Calculated properties

- O interstitial near the amorphous Al₂O₃/amorphous SiO₂ interface, 2.6 Å into the amorphous Al2O3 from interface 1, bonded to 1 Al + 1 Si at charge +1, bonded to 1 Al + 1 Si at charge -2, Fermi level at the VBM of amorphous Al2O3, against O2 molecules: HISS (remark: one site in one model; the defect moves or rebonds away from this site; not checked against measurements) E_form(q = +1) 0.16 eV, E_form(q = 0) 1.63 eV
- substitutional indium (In_Si) near the interface in an amorphous SiO₂-on-InGaZnO₄ stack, both layers amorphous, 5.8 Å into the amorphous SiO2 from interface 2, at a site bonded to 4 O, Fermi level at the VBM of amorphous InGaZnO4, against tetragonal In and Si: hybrid DFT (HSE06) (remark: one site in one model; not converged with the cell's size; a hybrid's energy for a metal is a doubtful reference; not checked against measurements) E_form(q = +2) 4.36 eV, E_form(q = +1) 5.71 eV
- SiH₂CH₃ adsorbed on Ni-terminated δ-Ni₂Si(100) (axes b < a < c) precovered with 2.9 PF₃ per nm², simulation cell of 1.05 nm² in the surface plane: RPBE//rev-vdW-DF2 (remark: the same calculation in rev-vdW-DF2 missed its lab check on clean surfaces; the layer rearranges into a higher form than its reference, and a lower one may exist) E_f [CH₄(g)/SiH₄(g)/H₂(g) reference] -0.54 eV, ΔE_ads relative to the clean surface (positive = weaker adsorption) 0.40 eV
- amorphous indium gallium zinc oxide (In:Ga:Zn = 3:2:1 in atomic ratio) with interstitial chlorine, for E_F at the CB minimum and ½Cl₂ as the reservoir, at the position where Cl settles at charge -1 as chloride, with bond distances to In of 2.48, 2.60 and 2.77 Å: HSE06 (relaxed in HSE06) (remark: a learned potential made the glass; not checked against measurements; one site in one model) E_form, charge state -1 -0.54 eV
- an Al vacancy near the interface of Si3N4 on the polar faces of Al0.25Ga0.75N, 3.9 Å into the Al0.25Ga0.75N from interface 2, the N face, (000-1), of Al0.25Ga0.75N against Si3N4, at a site bonded to 4 N, Fermi level at the VBM of Al0.25Ga0.75N, against fcc Al: hybrid DFT (HSE06) (remark: one site in one model; a nearby site is lower; a lower state of another sort isn't counted; a hybrid's energy for a metal is a doubtful reference; not checked against measurements) E_form(q = -2) 13.14 eV
- CH₂C(O)CCHC adsorbed on the Ir(100) surface: RPBE//rev-vdW-DF2 (remark: the same calculation in rev-vdW-DF2 missed its lab check) E_f [CH₄(g)/H₂O(g)/H₂(g) reference] 6.83 eV
- CH₃N(CH₃)CH₂CHNCH₂ on Al-terminated NiAl(100): rev-vdW-DF2 (remark: this method missed its lab check) E_f [CH₄(g)/NH₃(g)/H₂(g) reference] 3.07 eV
- CH adsorbed on Rh(100): r2SCAN+rVV10//rev-vdW-DF2 (remark: the same calculation in rev-vdW-DF2 missed its lab check) formation energy w.r.t. CH₄(g) + H₂(g) 0.29 eV
- a Si vacancy near the interface of SiO2 on relaxed Si0.5Ge0.5(001), 1.8 Å into the Si0.5Ge0.5 from interface 2, at a site bonded to 1 Ge + 1 O + 2 Si, Fermi level at the VBM of Si0.5Ge0.5, against Si: hybrid DFT (HSE06) (remark: one site in one model; the defect moves or rebonds away from this site; not checked against measurements) E_form(q = +2) 3.05 eV
- an interstitial O2 molecule in amorphous Ga-Zn oxide (Ga:Zn = 1:1), at a site beside a void where it rests at charge 0 as a triplet O2 molecule, with O bonded to Zn at 2.33 Å, and O bonded to no metal, Fermi level at the conduction band minimum, against O2 gas: DFT (r2SCAN) (remark: a learned potential made the glass; not checked against measurements, and a related check on crystals missed; without dispersion; one site in one model; includes a lasting rearrangement of the glass) E_form, charge state -2 -1.32 eV
- substitutional C on the Si site near the SiO₂/4H-SiC(112̄0) interface, 2.1 Å into the amorphous SiO2 from interface 2, at a site bonded to 4 O, Fermi level at the VBM of 4H-SiC, against graphite and Si: HISS (remark: one site in one model; includes a wider rearrangement of the stack; its rebonding leaves an atom further out short of a bond; involves a charge that breaks a bond of the interface's own; not converged with the cell's size; its depth differs with its charge; not checked against measurements) E_form(q = -2) 12.42 eV
- near-interface Si vacancy, SiO₂ on relaxed (001) Si₀.₇₅Ge₀.₂₅, d = 3.8 Å from interface 1 into Si₀.₇₅Ge₀.₂₅, Ge_1Si_3 coordination, Fermi level at the Si₀.₇₅Ge₀.₂₅ valence-band maximum, Si reference: hybrid DFT (HSE06) (remark: one site in one model; includes a wider rearrangement of the stack; the defect moves or rebonds away from this site; not checked against measurements) E_form(q = 0) 2.10 eV
- O interstitial near the amorphous Al₂O₃/amorphous InGa₃Zn₂O₈ interface, host a-InGa₃Zn₂O₈, depth from interface 1: 0.2 Å, bonded neighbors: 1 O at q = +2, 2 Ga and 2 Zn at q = -2, Fermi level: VBM of a-InGa₃Zn₂O₈, reservoir: O₂ molecules: HISS (remark: one site in one model; includes a wider rearrangement of the stack; not checked against measurements) E_form(q = +2) -2.74 eV, E_form(q = +1) -1.09 eV
- Al(C₂H₅)(CH₃O)* on Al-terminated D0₂₃ (tI16) ZrAl₃(110): r2SCAN+rVV10//rev-vdW-DF2 (remark: the same calculation in rev-vdW-DF2 missed its lab check) ΔE_form (ref. Al(s), CH₄(g), H₂O(g), H₂(g)) 0.24 eV
- interstitial O near the interface of HfO2/SiO2 on Si(001), 2.7 Å into the amorphous SiO2 from interface 2, the first interface of SiO2 with HfO2, bonded to 2 Si at charge -1, bonded to 2 Si at charge -2, Fermi level at the VBM of Si, against O2 molecules: HISS (remark: one site in one model; its rebonding leaves an atom further out short of a bond; not converged with the cell's size; not checked against measurements) E_form(q = -1) -2.63 eV, E_form(q = -2) -1.44 eV
- H_i close to the Ge(110)–GeO₂ boundary, 0.9 Å into the amorphous GeO2 from interface 2, bonded to 1 O at charge +1, bonded to 1 O at charge -1, Fermi level at the VBM of Ge, against H2 molecules: HISS (remark: one site in one model; not checked against measurements) E_form(q = +1) -0.30 eV
- an O vacancy near the interface of amorphous Y2O3 on amorphous SiO2, 0.7 Å into the amorphous Y2O3 from interface 1, at a site bonded to 1 Si + 3 Y, Fermi level at the VBM of amorphous Y2O3, against O2 molecules: HISS (remark: one site in one model; a nearby site is lower; a lower state of another sort isn't counted; not checked against measurements) E_form(q = +1) 3.50 eV
- OH adsorbed on the Al(CH₃)-precovered (5.9 nm⁻²), Al/Rh-terminated RhAl(110) surface, simulation cell of 1.01 nm² in the surface plane: RPBE//rev-vdW-DF2 (remark: the same calculation in rev-vdW-DF2 missed its lab check on clean surfaces; the surface itself rearranges) formation energy w.r.t. H₂O(g) + H₂(g) -0.18 eV, ΔE_ads relative to the clean surface (positive = weaker adsorption) 0.00 eV
- atomic N on MeCp-precovered (1.9 nm⁻²) Ru(0001), simulation cell of 1.59 nm² in the surface plane: r2SCAN+rVV10//rev-vdW-DF2 (remark: the same calculation in rev-vdW-DF2 missed its lab check on clean surfaces) formation energy w.r.t. NH₃(g) + H₂(g) -0.38 eV
- CH₃N(C)CH₂C(CH₃)O adsorbed on the Ni(111) surface: rev-vdW-DF2 (remark: this method missed its lab check) formation energy with CH₄(g), NH₃(g), H₂O(g) and H₂(g) as reference species 4.76 eV
- near-interfacial O_i defect in a heterostructure of a-Al₂O₃ on bixbyite In₂O₃(001), 2.7 Å into the amorphous Al2O3 from interface 2, bonded to 1 Al + 1 In + 1 O at charge +2, bonded to 3 Al at charge -2, Fermi level at the VBM of bixbyite In2O3, against O2 molecules: HISS (remark: one site in one model; not converged with the cell's size; its depth differs with its charge; not checked against measurements) E_form(q = +2) -2.76 eV
- fluorine interstitial (F_i) in a-InGaZnO₄ quenched at a rate of 3 K/ps, at a site where it rests at charge -1 as a fluoride ion, with F bonded to Zn at 2.04 Å, In at 2.23 Å, Zn at 2.30 Å, In at 2.43 Å, Fermi level at the conduction band minimum, against ½F2: HISS (remark: a learned potential made the glass; not checked against measurements; one site in one model; includes a lasting rearrangement of the glass) E_form, charge state -1 -3.92 eV
- SiH3SiHSiH3 adsorbed on Si-terminated C54-TiSi2(111) precovered with 3.7 N(CH3)2 per nm², 1.36 nm² cell: r2SCAN+rVV10//rev-vdW-DF2 (remark: the same calculation in rev-vdW-DF2 missed its lab check on clean surfaces; the surface itself rearranges; the layer rearranges into a higher form than its reference, and a lower one may exist) formation energy w.r.t. SiH₄(g) + H₂(g) 0.28 eV, ΔE_ads relative to the clean surface (positive = weaker adsorption) 0.95 eV
- NH2NH adsorbed on Mo(321) precovered with 3.6 N(CH3)2 per nm², 1.11 nm² cell: optB88-vdW//rev-vdW-DF2 (remark: the same calculation in rev-vdW-DF2 missed its lab check on clean surfaces) formation energy w.r.t. NH₃(g) + H₂(g) 0.08 eV, ΔE_ads relative to the clean surface (positive = weaker adsorption) 0.44 eV
- H_i defect in amorphous In-Ge oxide, cation ratio In:Ge = 5:1, averaged across sites, E_F at the CBM, relative to half the H₂ energy: HISS (remark: a learned potential made the glass; not checked against measurements) E_form, charge state +1 -0.83 eV, E_f (q = -1, hydride only at q = -1) 1.09 eV
- H_i close to the Si(001)–Al₂O₃ boundary, 6.3 Å into the amorphous Al2O3 from interface 1, the upper (001) face of Si against Al2O3, bonded to 1 O at charge +1, bonded to 2 Al at charge -1, Fermi level at the VBM of Si, against H2 molecules: HISS (remark: one site in one model; includes a wider rearrangement of the stack; not converged with the cell's size; not checked against measurements) E_form(q = +1) -1.04 eV
- O vacancy near the interface of a-Al₂O₃ on ML WSe₂, site with bonds to 3 Al in the amorphous Al₂O₃ layer, 1.7 Å from interface 1, E_F at the top of the monolayer WSe₂ valence band, with respect to O₂ molecules: HISS (remark: one site in one model; not checked against measurements) E_form(q = +1) 5.64 eV, E_form(q = 0) 5.58 eV
- interstitial Cl in amorphous In-Ga oxide (In:Ga = 1:1), at a site where it rests at charge -1 as a chloride ion, with Cl bonded to In at 2.46 Å, In at 2.66 Å, Fermi level at the conduction band minimum, against ½Cl2: DFT (r2SCAN) (remark: a learned potential made the glass; not checked against measurements; one site in one model) E_form, charge state -1 -0.10 eV
- RuSi (Pm3̄m), neutral v(Ru): RPBE on r2SCAN geometries (remark: not checked against measurements) defect formation energy with the Ru chemical potential set to bulk Ru 1.86 eV
- an O vacancy near the interface of monoclinic ZrO2(001) on amorphous SiO2, 4.6 Å into the amorphous SiO2 from interface 2, at a site bonded to 2 Si, Fermi level at the VBM of monoclinic ZrO2, against O2 molecules: hybrid DFT (HSE06) (remark: one site in one model; not converged with the cell's size; not checked against measurements) E_form(q = +2) 1.21 eV
- a Si vacancy near the interface of Si4O5N2 on Si(001), 5.1 Å into the Si from interface 1, at a site bonded to 4 Si, Fermi level at the VBM of Si, against Si: HISS (remark: one site in one model; a nearby site is lower; a lower state of another sort isn't counted; not checked against measurements) E_form(q = 0) 2.99 eV
- CHNC(CH₃)NC adsorbate on the Al/Ru-terminated RuAl(110) facet: RPBE//rev-vdW-DF2 (remark: the same calculation in rev-vdW-DF2 missed its lab check) E_f [CH₄(g)/NH₃(g)/H₂(g) reference] 6.02 eV